Simulation summary

At the HISS level, a Si dangling bond (backed by three C) with N in place of the Si near the interface of SiO2 on the polar faces of 4H-SiC (model 3) (0.7 Å from the SiO2/4H-SiC(0001) Si-face interface (interface 1), on the 4H-SiC side) (remark: one site in one model; one charge is only metastable; the same calculation in HSE06 missed its lab check) shows an ε(-1/-2) − E_VBM, 4H-SiC of 3.87 eV.